Calculated properties

Compound, Symmetry, Theory, Result
GaRhO3, P63/mmc, r²SCAN, enthalpy of formation -1.50 eV per atom
TaOI3, P21/m, r2SCAN+rVV10, crystal density 5.60 g/cc; decomposition energy (negative if stable) 51 meV/atom; cohesive energy of the solid 4.32 eV per atom